Relaxed structures from a DFT study of Zn on Al's site near the interface of amorphous Al2O3 on amorphous InGa3Zn2O8

They can include metastable forms and reference structures, such as a clean host or a free molecule. Learned potentials proposed many of the starting structures, and made any amorphous part.

A periodic cell (Al51Ga30In10O158Zn21, charge +2, net moment 1 μB), relaxed in r2SCAN:
270
Lattice="11 0 0 0 11 0 0 0 25.3497" pbc="T T T"
Ga 8.392 3.892 0.164
O 7.88 9.425 0.288
O 0.32 9.94 0.326
In 2.505 3.884 0.425
O 5.534 7.117 0.539
Zn 3.61 0.696 0.708
Zn 7.599 0.368 0.758
Ga 5.522 5.154 0.932
Ga 3.416 7.299 1.037
Ga 9.606 9.114 0.957
O 8.994 5.44 1.104
O 3.667 5.432 1.226
In 10.995 6.195 1.244
O 5.697 3.135 1.261
O 1.524 7.725 1.257
O 8.979 2.796 1.559
O 2.952 2.292 1.701
Zn 10.924 2.908 1.673
O 0.384 1.034 1.767
O 3.325 10.128 1.782
Zn 1.483 9.711 1.933
O 6.278 0.319 2.201
O 9.023 10.567 2.177
O 9.862 7.797 2.349
O 0.773 4.489 2.354
Ga 6.018 2.05 2.65
Zn 8.303 6.401 2.677
O 6.003 5.511 2.766
O 3.979 7.801 2.794
O 7.212 7.989 2.942
Ga 10.343 0.396 3.158
Zn 8.667 3.66 3.202
Ga 5.639 7.252 3.403
In 7.317 9.978 3.448
Ga 2.797 2.003 3.474
Ga 3.899 9.893 3.493
O 0.407 9.836 3.623
Zn 4.734 4.534 3.802
O 7.281 2.446 3.942
O 4.628 2.523 3.892
O 0.956 6.733 3.93
Ga 10.707 8.085 3.969
Ga 1.262 4.838 4.101
O 2.884 0.354 4.192
O 8.735 5.234 4.215
O 10.015 1.833 4.3
Zn 2.785 7.173 4.302
O 5.468 9.758 4.431
O 1.767 2.988 4.597
O 3.163 5.258 4.738
O 8.606 10.664 4.963
O 3.024 8.909 5.071
Ga 8.303 1.51 5.204
O 5.311 7.233 5.248
Zn 1.633 10.313 5.16
Ga 5.467 2.465 5.584
O 5.892 4.277 5.579
O 10.022 8.008 5.643
Zn 10.715 2.902 5.831
O 0.513 4.714 5.849
Ga 4.698 8.874 6.02
In 7.833 4.938 6.085
O 6.658 1.204 6.181
Zn 4.733 5.804 6.308
O 8.761 2.888 6.469
In 2.404 3.858 6.567
Zn 10.72 6.341 6.597
In 9.07 9.544 6.692
O 0.554 10.306 6.702
O 4.037 2.48 6.771
O 4.565 10.473 7.038
O 7.04 9.138 7.238
O 0.919 2.473 7.446
O 9.095 5.79 7.415
Ga 6.351 10.835 7.444
O 1.294 7.068 7.501
O 6.25 5.988 7.627
O 3.639 5.13 7.746
Zn 1.474 0.613 7.762
O 4.237 8.052 7.809
Ga 0.825 8.77 7.785
O 8.741 0.252 8.053
In 7.999 2.257 8.419
Ga 4.416 1.902 8.465
O 10.081 8.92 8.499
O 6.112 1.209 8.747
Zn 2.862 6.787 8.696
Ga 3.851 9.809 8.697
In 6.161 7.839 8.844
O 3.107 0.737 8.899
O 7.036 4.128 8.899
Ga 5.268 4.835 8.928
O 2.024 9.502 8.927
Ga 0.307 2.767 9.214
Zn 8.769 5.212 9.211
O 9.569 3.27 9.483
O 0.197 0.889 9.677
O 4.46 3.285 9.681
O 5.485 9.725 9.662
Ga 9.546 10.925 9.739
O 1.603 3.961 9.777
O 7.807 7.218 9.936
Ga 9.504 7.922 9.938
O 4.853 6.322 9.96
O 10.152 6.258 10.263
Zn 1.858 0.053 10.365
O 8.192 1.02 10.541
Zn 6.291 0.262 10.598
O 2.204 6.944 10.648
Ga 3.033 3.337 10.835
O 9.746 9.492 10.99
In 0.795 5.438 11.139
O 2.987 9.842 11.314
O 2.404 1.751 11.521
In 9.117 2.582 11.646
Zn 7.772 6.299 11.749
Ga 4.355 6.399 11.748
O 10.97 3.545 11.926
Ga 2.197 8.339 11.912
O 3.48 4.685 12.031
O 5.286 1.062 12.051
O 8.195 4.462 12.119
O 6.025 6.941 12.372
Zn 3.662 0.185 12.529
O 10.277 1.107 12.824
Ga 1.06 1.553 12.823
Ga 9.828 9.103 12.834
O 8.475 7.833 12.938
O 3.465 7.495 13.002
O 0.616 8.334 12.97
O 0.638 5.646 13.253
Ga 6.166 1.887 13.398
O 1.947 0.064 13.499
Ga 6.713 8.258 13.512
O 8.014 2.131 13.608
O 5.975 3.7 13.65
Al 0.05 4.058 13.641
Al 7.821 4.09 13.817
Zn 4.098 4.16 13.753
O 6.572 10.056 13.751
O 1.284 2.873 14.058
Al 0.723 7.058 14.247
O 9.721 10.035 14.41
Ga 9.445 0.958 14.579
O 9.558 4.039 14.571
O 7.51 5.605 14.774
Al 3.748 7.509 14.835
O 4.218 5.715 15.014
O 5.525 1.372 15.103
O 5.793 7.623 15.077
O 3.383 9.32 15.072
Al 2.012 10.477 15.134
O 2.093 6.794 15.27
O 10.354 7.288 15.295
Al 6.497 10.86 15.293
O 3.303 3.436 15.491
Al 5.895 5.796 15.61
Al 8.799 6.494 15.698
Al 1.472 2.512 15.833
O 8.092 0.375 15.9
O 10.568 1.907 15.88
Al 2.569 5.133 15.877
Al 9.973 9.001 15.897
O 2.316 0.956 16.028
O 0.693 9.657 16.041
Al 4.819 2.711 16.145
O 0.873 4.282 16.148
O 8.307 8.222 16.07
Al 9.902 3.589 16.38
O 5.865 4.13 16.465
O 5.782 9.822 16.503
Al 6.636 8.227 16.712
Al 4.112 9.392 16.7
O 8.184 2.877 16.922
O 9.076 5.203 16.913
O 4.11 7.674 16.969
O 6.758 6.382 17.16
Al 7.405 4.424 17.323
Al 8.074 1.22 17.466
O 4.387 1.936 17.628
O 2.714 5.326 17.619
O 2.959 10.191 17.647
O 1.625 2.516 17.801
Al 1.2 9.619 17.77
Al 2.762 1.021 17.903
Al 2.977 7.001 18.128
O 10.277 9.096 18.136
O 10.388 3.459 18.233
Al 1.277 4.328 18.224
O 1.488 7.947 18.238
O 6.642 0.631 18.331
O 6.964 8.554 18.439
O 9.453 0.803 18.504
O 0.989 0.189 18.611
Al 0.019 1.799 18.573
O 0.23 5.712 18.689
Al 7.357 6.848 18.905
Al 10.835 7.426 18.892
Al 9.558 5.014 19.004
O 7.626 4.757 19.05
O 9.105 6.848 19.137
Al 5.215 1.567 19.171
Al 6.497 10.075 19.355
Al 9.546 10.234 19.371
O 3.491 0.947 19.652
O 3.598 6.833 19.748
O 4.87 9.346 19.708
O 2.03 4.204 19.999
O 5.99 2.924 20.102
O 6.069 6.433 20.052
O 0.566 1.883 20.288
O 8.046 10.041 20.264
Al 1.113 0.136 20.488
Al 6.26 4.696 20.457
O 5.784 0.47 20.615
O 2.277 9.746 20.631
O 9.854 4.626 20.747
Al 3.049 5.481 20.697
O 0.28 7.515 20.698
Al 5.027 7.811 20.659
Al 3.954 10.534 20.683
O 10.582 10.256 20.774
Al 1.475 3.022 21.213
Al 6.608 1.834 21.457
O 4.442 4.697 21.468
Al 0.088 5.702 21.599
Al 1.896 8.241 21.602
O 1.812 6.335 21.697
O 6.352 8.459 21.714
O 8.323 2.2 21.934
O 7.281 4.726 21.896
Al 7.693 9.495 21.931
O 3.715 8.081 21.963
Al 8.849 3.978 22.085
O 2.832 2.417 22.228
O 1.126 0.387 22.284
O 0.677 4.05 22.39
O 4.03 10.892 22.514
Al 10.733 10.182 22.612
Al 4.23 3.41 22.682
O 9.23 9.055 22.719
O 5.701 2.437 22.847
O 7.187 0.018 22.885
O 10.02 6.099 22.885
Al 2.598 0.818 23.057
O 0.943 8.841 23.065
Zn 6.706 5.778 23.354
Al 8.499 1.242 23.462
Al 9.365 7.499 23.61
Al 4.287 8.035 23.596
Al 5.484 10.846 23.58
O 9.342 3.74 23.848
O 4.935 6.393 23.75
O 10.049 0.456 23.882
Al 0.097 4.038 24.035
O 7.724 7.206 24.125
O 5.48 9.197 24.224
O 4.107 3.522 24.435
O 2.174 0.593 24.715
O 2.945 8.107 24.713
Al 5.783 2.633 24.797
Al 1.135 8.441 24.838
O 5.164 0.911 24.931
O 7.6 1.88 24.851
O 6.686 4.448 24.892
O 1 5.201 25
O 10.376 7.764 25.049
O 0.552 2.645 25.064
Al 6.705 8.234 25.097
Al 0.466 0.791 25.243

A periodic cell (Al51Ga30In10O158Zn21, charge +3), relaxed in r2SCAN:
270
Lattice="11 0 0 0 11 0 0 0 25.3497" pbc="T T T"
Ga 8.38 3.885 0.156
O 5.592 6.991 0.216
O 7.933 9.48 0.214
In 2.443 3.853 0.336
O 0.318 9.989 0.301
Zn 3.599 0.743 0.715
Zn 7.618 0.4 0.776
Ga 5.447 4.988 0.956
Ga 9.618 9.152 0.958
O 3.626 5.431 1.134
O 8.935 5.465 1.09
Ga 3.203 7.247 1.085
O 5.672 3.084 1.252
In 10.934 6.215 1.283
O 1.422 7.775 1.293
O 8.945 2.834 1.581
O 0.342 1.062 1.75
O 2.919 2.339 1.695
Zn 10.898 2.941 1.665
O 3.3 10.173 1.776
Zn 1.444 9.853 1.928
O 6.269 0.318 2.193
O 9.005 10.593 2.164
O 0.671 4.523 2.4
O 9.797 7.831 2.374
Ga 6.004 2.037 2.676
O 5.928 5.529 2.711
Zn 8.245 6.435 2.677
O 3.935 7.785 2.719
O 7.087 8.021 2.708
Ga 10.301 0.44 3.172
Zn 8.642 3.706 3.235
Ga 5.583 7.277 3.369
In 7.308 9.962 3.428
Ga 2.776 2.054 3.474
Ga 3.874 9.942 3.483
O 0.375 9.88 3.621
O 4.612 2.537 3.888
O 7.272 2.468 3.931
Zn 4.739 4.561 3.876
O 0.93 6.76 3.93
Ga 10.694 8.119 3.973
Ga 1.226 4.86 4.124
O 2.858 0.395 4.178
O 8.62 5.295 4.236
O 9.988 1.876 4.314
Zn 2.763 7.187 4.305
O 5.453 9.722 4.386
O 1.749 3.024 4.608
O 3.128 5.285 4.735
O 8.607 10.675 4.926
O 3.007 8.938 5.014
Ga 8.269 1.525 5.206
O 5.27 7.232 5.194
Zn 1.617 10.348 5.157
Ga 5.423 2.455 5.6
O 5.842 4.269 5.589
O 9.996 8.016 5.643
Zn 10.657 2.924 5.889
O 0.473 4.73 5.869
Ga 4.669 8.872 5.996
O 6.615 1.168 6.125
In 7.756 4.978 6.146
Zn 4.715 5.857 6.355
O 8.702 2.902 6.484
In 2.385 3.868 6.589
Zn 10.703 6.364 6.609
In 9.074 9.579 6.689
O 0.554 10.306 6.703
O 3.998 2.461 6.774
O 4.528 10.469 6.998
O 7.035 9.152 7.188
O 0.905 2.476 7.449
O 9.105 5.779 7.441
Ga 6.31 10.828 7.42
O 1.305 7.073 7.461
O 6.244 6 7.596
O 3.621 5.129 7.75
Zn 1.469 0.614 7.774
O 4.209 8.05 7.765
Ga 0.826 8.77 7.79
O 8.781 0.261 8.05
Ga 4.41 1.911 8.474
In 8.004 2.242 8.465
O 10.079 8.893 8.482
O 6.103 1.195 8.718
Zn 2.869 6.768 8.707
Ga 3.84 9.8 8.674
In 6.167 7.824 8.782
O 3.11 0.728 8.898
Ga 5.369 4.838 8.927
O 2.021 9.493 8.935
O 7.087 4.063 9.023
Ga 0.331 2.753 9.235
Zn 8.755 5.171 9.242
O 9.602 3.248 9.503
O 5.489 9.716 9.604
O 0.222 0.874 9.684
O 4.476 3.305 9.664
Ga 9.565 10.918 9.744
O 1.619 3.96 9.781
O 4.848 6.324 9.94
O 7.79 7.237 9.935
Ga 9.494 7.913 9.929
O 10.122 6.24 10.272
Zn 1.881 0.049 10.379
O 8.195 1 10.537
Zn 6.287 0.24 10.576
O 2.163 6.944 10.618
Ga 3.059 3.346 10.83
O 9.767 9.479 10.981
In 0.782 5.429 11.136
O 3.007 9.829 11.316
O 2.425 1.759 11.523
In 9.126 2.561 11.649
Zn 7.806 6.296 11.744
Ga 4.397 6.377 11.743
O 10.976 3.533 11.932
Ga 2.208 8.322 11.894
O 5.304 1.043 12.041
O 3.509 4.683 12.033
O 8.222 4.459 12.131
O 6.056 6.913 12.38
Zn 3.678 0.175 12.532
O 10.294 1.095 12.826
Ga 1.077 1.554 12.822
Ga 9.85 9.097 12.827
O 8.495 7.825 12.931
O 3.486 7.476 12.974
O 0.636 8.328 12.97
O 0.639 5.639 13.249
Ga 6.179 1.876 13.387
O 1.964 0.062 13.497
Ga 6.737 8.247 13.513
O 8.028 2.122 13.608
O 5.991 3.691 13.637
Al 0.057 4.052 13.646
O 6.583 10.042 13.748
Zn 4.109 4.144 13.756
Al 7.835 4.077 13.828
O 1.289 2.868 14.066
Al 0.732 7.049 14.244
O 9.732 10.021 14.408
Ga 9.46 0.944 14.581
O 9.57 4.031 14.584
O 7.521 5.589 14.787
Al 3.756 7.49 14.806
O 4.227 5.701 15.012
O 5.534 1.363 15.095
O 5.798 7.609 15.069
O 3.383 9.295 15.065
Al 2.014 10.46 15.128
O 2.107 6.78 15.261
O 10.363 7.272 15.293
Al 6.506 10.85 15.287
O 3.311 3.423 15.496
Al 5.901 5.78 15.612
Al 8.814 6.477 15.705
Al 1.483 2.5 15.839
O 8.101 0.363 15.898
O 10.578 1.896 15.889
Al 2.582 5.126 15.884
Al 9.98 8.982 15.892
O 2.318 0.936 16.031
O 0.701 9.636 16.044
Al 4.823 2.692 16.147
O 8.313 8.203 16.072
O 0.886 4.272 16.167
Al 9.914 3.576 16.391
O 5.871 4.111 16.464
O 5.785 9.814 16.496
Al 6.632 8.214 16.701
Al 4.116 9.371 16.687
O 8.194 2.864 16.928
O 9.084 5.188 16.93
O 4.138 7.661 16.995
O 6.756 6.367 17.165
Al 7.409 4.407 17.325
Al 8.086 1.206 17.463
O 4.388 1.914 17.631
O 2.733 5.319 17.629
O 2.975 10.169 17.651
O 1.636 2.503 17.81
Al 1.208 9.594 17.772
Al 2.762 0.997 17.901
Al 2.998 6.99 18.15
Al 1.299 4.317 18.229
O 10.297 9.082 18.154
O 6.649 0.62 18.332
O 10.393 3.447 18.252
O 1.509 7.932 18.262
O 6.961 8.545 18.428
O 9.46 0.79 18.509
O 1.006 0.171 18.61
Al 0.03 1.784 18.578
O 0.24 5.7 18.692
Al 7.36 6.842 18.888
Al 9.562 5.013 18.998
Al 10.853 7.427 18.954
O 7.619 4.743 19.056
O 9.105 6.836 19.118
Al 5.213 1.547 19.169
Al 6.506 10.065 19.337
Al 9.56 10.22 19.372
O 3.494 0.913 19.661
O 3.619 6.815 19.783
O 4.904 9.317 19.766
O 2.05 4.207 20.016
O 5.983 2.913 20.1
O 6.098 6.442 20.078
O 0.587 1.867 20.289
O 8.048 10.001 20.257
Al 1.139 0.113 20.482
Al 6.271 4.686 20.453
O 5.795 0.456 20.617
O 0.274 7.473 20.71
Al 5.036 7.786 20.698
O 2.287 9.694 20.652
Al 3.947 10.504 20.692
O 9.845 4.688 20.764
Al 3.074 5.467 20.754
O 10.583 10.284 20.778
Al 1.477 3.014 21.219
Al 6.62 1.823 21.429
O 4.503 4.706 21.499
Al 0.163 5.745 21.571
Al 1.866 8.147 21.586
O 1.915 6.269 21.818
O 6.382 8.402 21.79
O 8.333 2.178 21.908
O 7.289 4.702 21.9
Al 7.726 9.48 21.926
O 3.754 8.028 22.021
Al 8.861 3.935 22.051
O 2.855 2.412 22.217
O 1.158 0.364 22.281
O 0.656 4.018 22.378
O 4.033 10.867 22.53
Al 10.761 10.179 22.597
Al 4.256 3.387 22.663
O 9.264 9.042 22.705
O 5.71 2.384 22.841
O 7.211 10.998 22.88
O 10.214 6.051 23.01
Al 2.611 0.825 23.056
O 0.943 8.817 23.074
Al 8.509 1.234 23.445
Zn 6.785 5.737 23.383
Al 9.465 7.491 23.583
Al 5.504 10.9 23.566
Al 4.253 8.151 23.658
O 9.292 3.773 23.831
O 10.066 0.481 23.859
Al 0.028 4.239 23.988
O 7.807 7.201 24.058
O 5.128 6.63 24.176
O 5.499 9.259 24.253
O 4.133 3.558 24.414
O 2.162 0.695 24.718
O 7.607 1.877 24.837
Al 5.796 2.615 24.777
O 2.922 8.132 24.777
O 5.145 0.927 24.93
O 6.659 4.42 24.892
Al 1.101 8.469 24.851
O 0.497 2.753 25.046
O 1 5.28 25.041
Al 6.814 8.3 24.968
O 10.362 7.794 25.078
Al 0.438 0.868 25.206

A periodic cell (Al51Ga30In10O158Zn21, net moment 1 μB), relaxed in r2SCAN:
270
Lattice="11 0 0 0 11 0 0 0 25.3497" pbc="T T T"
O 7.944 9.523 0.23
Ga 8.374 3.934 0.272
O 0.232 9.968 0.28
In 2.541 4.022 0.474
Ga 5.461 5.711 0.506
Zn 3.553 0.718 0.681
Zn 7.683 0.424 0.818
O 5.826 7.512 1.036
Ga 9.594 9.112 0.981
O 3.657 5.692 1.073
Ga 3.195 7.51 1.14
O 8.986 5.433 1.234
O 5.52 2.942 1.251
In 10.958 6.206 1.272
O 1.373 7.831 1.266
O 8.962 2.766 1.608
O 2.973 2.354 1.685
Zn 10.928 2.876 1.708
O 3.265 10.129 1.718
O 0.375 0.978 1.804
Zn 1.385 9.977 1.931
O 6.297 0.26 2.197
O 8.994 10.566 2.22
O 0.829 4.469 2.314
O 9.829 7.803 2.362
O 5.976 5.5 2.603
Ga 6.039 1.967 2.707
Zn 8.254 6.362 2.808
O 3.88 7.895 2.819
Ga 5.629 7.276 3.119
Ga 10.276 0.404 3.233
Zn 8.712 3.636 3.283
O 7.302 7.931 3.41
Ga 2.816 2.033 3.476
Ga 3.829 9.86 3.456
In 7.298 9.959 3.539
O 0.358 9.858 3.645
Zn 4.834 4.581 3.774
O 4.645 2.506 3.89
O 1.003 6.732 3.884
O 7.289 2.423 3.954
Ga 10.741 8.072 3.96
O 2.806 0.343 4.086
Ga 1.293 4.828 4.075
O 9.998 1.906 4.302
O 8.747 5.188 4.323
Zn 2.867 7.122 4.42
O 5.392 9.853 4.427
O 1.726 2.939 4.594
O 3.145 5.151 4.629
O 8.672 10.706 4.974
O 5.048 7.228 5.058
O 2.928 8.943 5.079
Zn 1.593 10.359 5.159
Ga 8.316 1.536 5.259
Ga 5.485 2.481 5.587
O 5.922 4.279 5.564
O 10.089 8.012 5.654
O 0.554 4.724 5.83
Zn 10.715 2.946 5.876
Ga 4.629 8.863 5.952
O 6.659 1.189 6.165
In 7.827 4.994 6.22
Zn 4.839 5.868 6.335
O 8.774 2.877 6.531
In 2.464 3.872 6.517
Zn 10.768 6.339 6.602
In 9.143 9.566 6.71
O 0.555 10.312 6.728
O 4.049 2.437 6.752
O 4.546 10.454 7.008
O 7.1 9.168 7.203
O 0.963 2.474 7.447
Ga 6.321 10.815 7.396
O 9.213 5.743 7.5
O 1.372 7.049 7.472
O 6.327 6.024 7.606
O 3.688 5.099 7.713
Zn 1.518 0.61 7.76
O 4.239 8.047 7.771
Ga 0.878 8.74 7.771
O 8.848 0.247 8.098
Ga 4.443 1.905 8.461
In 8.029 2.215 8.494
O 10.137 8.832 8.48
O 6.122 1.155 8.729
Zn 2.921 6.708 8.691
Ga 3.873 9.77 8.67
In 6.196 7.819 8.756
O 3.138 0.731 8.896
Ga 5.428 4.833 8.887
O 2.047 9.501 8.921
O 7.114 4.006 9.042
Ga 0.366 2.741 9.212
Zn 8.772 5.132 9.255
O 9.646 3.225 9.544
O 5.495 9.685 9.64
O 0.249 0.878 9.725
O 4.499 3.297 9.652
O 1.617 3.956 9.819
Ga 9.589 10.935 9.8
O 4.857 6.296 9.933
Ga 9.52 7.893 9.921
O 7.795 7.297 9.963
Zn 1.906 0.021 10.356
O 10.074 6.221 10.396
Zn 6.299 0.221 10.575
O 8.206 1.001 10.578
O 2.136 6.912 10.625
Ga 3.086 3.337 10.812
O 9.799 9.467 10.989
In 0.765 5.391 11.19
O 3.003 9.801 11.327
O 2.455 1.743 11.505
In 9.158 2.591 11.668
Zn 7.849 6.296 11.722
Ga 4.428 6.357 11.732
Ga 2.202 8.288 11.885
O 5.309 1.027 12.049
O 3.53 4.665 12.034
O 0.012 3.516 12.05
O 8.201 4.445 12.128
O 6.077 6.887 12.387
Zn 3.662 0.18 12.514
O 10.283 1.052 12.805
Ga 1.057 1.554 12.758
Ga 9.856 9.097 12.838
O 3.498 7.457 12.962
O 8.506 7.824 12.957
O 0.639 8.325 12.992
O 0.669 5.637 13.299
Ga 6.182 1.866 13.389
O 1.948 0.057 13.479
Ga 6.739 8.228 13.508
O 8.025 2.103 13.617
O 5.983 3.675 13.667
Al 0.148 4.05 13.813
Zn 4.096 4.121 13.76
Al 7.832 4.079 13.817
O 6.576 10.023 13.754
O 1.365 2.782 14.044
Al 0.72 7.061 14.275
O 9.721 10.015 14.426
Ga 9.453 0.935 14.566
O 9.546 4.006 14.578
O 7.508 5.598 14.772
Al 3.752 7.485 14.781
O 4.207 5.693 15.011
O 5.527 1.353 15.101
O 5.764 7.606 15.065
O 3.368 9.285 15.071
Al 2.006 10.464 15.107
O 2.109 6.808 15.278
O 10.349 7.282 15.326
Al 6.493 10.838 15.287
O 3.312 3.421 15.513
Al 5.888 5.776 15.599
Al 8.786 6.491 15.711
Al 1.505 2.491 15.817
O 8.086 0.353 15.9
O 10.57 1.887 15.879
O 0.842 4.279 15.908
Al 2.547 5.125 15.866
Al 9.964 8.995 15.933
O 2.326 0.924 16.041
O 0.697 9.655 16.034
O 8.282 8.217 16.065
Al 4.825 2.689 16.15
Al 9.886 3.569 16.37
O 5.862 4.115 16.464
O 5.754 9.808 16.489
Al 6.603 8.213 16.699
Al 4.089 9.351 16.697
O 8.175 2.858 16.932
O 9.054 5.179 16.907
O 4.124 7.65 17.041
O 6.746 6.375 17.14
Al 7.395 4.408 17.324
Al 8.066 1.2 17.457
O 4.388 1.927 17.641
O 2.659 5.298 17.615
O 2.976 10.172 17.672
O 1.632 2.553 17.77
Al 1.2 9.615 17.761
Al 2.761 1.008 17.903
Al 2.934 6.976 18.15
O 10.258 9.113 18.114
O 10.404 3.458 18.203
O 1.468 7.949 18.213
O 6.629 0.617 18.315
Al 1.273 4.328 18.343
O 6.916 8.554 18.424
O 9.437 0.793 18.507
Al 0.01 1.791 18.549
O 1 0.2 18.584
O 0.2 5.722 18.597
Al 7.326 6.842 18.88
O 7.601 4.764 19.041
Al 9.544 5.047 18.971
Al 10.833 7.432 18.955
O 9.067 6.863 19.082
Al 5.21 1.563 19.19
Al 6.484 10.085 19.338
Al 9.517 10.215 19.371
O 3.489 0.924 19.657
O 3.48 6.836 19.81
O 4.911 9.333 19.828
O 5.986 6.416 19.976
O 5.976 2.941 20.092
O 1.965 4.24 20.078
O 0.576 1.886 20.252
O 8.009 9.975 20.267
Al 6.236 4.698 20.45
Al 1.101 0.129 20.477
O 5.814 0.503 20.613
O 2.246 9.708 20.632
O 9.864 4.694 20.697
O 0.279 7.501 20.675
Al 4.963 7.759 20.671
Al 3.894 10.508 20.701
Al 2.982 5.506 20.844
O 10.538 10.321 20.766
Al 1.376 3.031 21.268
Al 6.612 1.892 21.464
O 4.443 4.711 21.462
Al 0.094 5.837 21.55
Al 1.823 8.125 21.574
O 6.457 8.196 21.77
O 7.252 4.864 21.895
Al 7.679 9.451 21.941
O 8.287 2.317 21.992
O 1.846 6.24 21.965
O 3.736 8.041 22.013
O 2.787 2.462 22.247
Al 8.895 4.262 22.179
O 1.121 0.398 22.264
O 0.49 3.975 22.428
O 4.002 10.913 22.492
Al 10.713 10.184 22.585
Al 4.202 3.453 22.692
O 9.213 9.042 22.717
O 5.67 2.474 22.846
O 9.827 6.066 22.766
Zn 6.63 6.403 22.84
O 7.152 10.988 22.858
Al 2.578 0.844 23.055
O 0.903 8.841 23.052
Al 8.457 1.271 23.443
Al 9.338 7.488 23.613
Al 5.446 10.823 23.563
Al 4.253 7.92 23.673
O 10.016 0.483 23.831
O 9.273 3.845 23.969
O 5.082 6.417 24.04
Al 0.049 3.988 24.097
O 7.724 7.224 24.215
O 5.466 9.167 24.177
O 4.064 3.543 24.441
O 2.111 0.604 24.701
O 2.894 8.169 24.745
Al 5.729 2.602 24.771
Al 1.07 8.478 24.824
O 5.076 0.9 24.874
O 7.549 1.852 24.851
O 0.947 5.188 25.018
O 10.359 7.73 25.029
O 0.464 2.612 25.115
Al 6.733 8.342 25.14
Al 0.394 0.796 25.204
O 6.582 4.309 25.209
